YCu2Ga2 in P4/nmm
functional: SevenNet-0 (machine-learned potential)
remark: without LO-TO splitting
highest Γ-point phonon frequency: 229 cm⁻¹

Ag5Ga3 in C2/m
functional: PET-OMat-S (machine-learned potential)
remark: without LO-TO splitting
highest Γ-point phonon frequency: 168 cm⁻¹

Ga4C3 in R-3m
functional: SevenNet-0 (machine-learned potential)
remark: without LO-TO splitting
highest Γ-point phonon frequency: 635 cm⁻¹

gray As in R-3m, -2% uniaxial strain along [1-100]
functional: PET-OMAD-S+D3(BJ) (machine-learned potential)
remark: doubtful: it relaxed to a cell whose proportions differ from the given one's by over 8%; without LO-TO splitting
highest Γ-point phonon frequency: 228 cm⁻¹
expt.: unstrained As (R-3m): highest zone-centre phonon = 257 cm⁻¹ (A1g mode, crystalline arsenic, Raman)

Fe9Al2Zn in P-3m1
functional: PET-OMat-S (machine-learned potential)
remark: without LO-TO splitting
highest Γ-point phonon frequency: 356 cm⁻¹

Ca2I3Br in P-3m1
functional: DFT-PBEsol
remark: without LO-TO splitting
highest Γ-point phonon frequency: 153 cm⁻¹

Li2Ta2SeS3 in P3m1
functional: DFT-r2SCAN
remark: without LO-TO splitting
highest Γ-point phonon frequency: 457 cm⁻¹

Nb3V3RhGa in R3
functional: PET-OMat-S (machine-learned potential)
remark: without LO-TO splitting
highest Γ-point phonon frequency: 294 cm⁻¹